DFT results

formula, space group, system, functional, result
CH3N3O2Se, P-1, -, rVV10, volume 11.8 Å^3/atom
Cu5Au2Al, I4/mmm, on the lattice of Cu5Zn2Al, MACE-MPA-0 (machine-learned potential), bulk modulus K 202 GPa